Within r2SCAN+rVV10, orthorhombic CuMn2V6Ti6 [Fmmm, no. 69] (remark: doubtful: it includes the strain energy of another functional's geometry) is found to have a Ti2V2Mn–Ti2V2Cu mixing energy (I4/mmm endmembers as reference) of 4.962 meV per atom.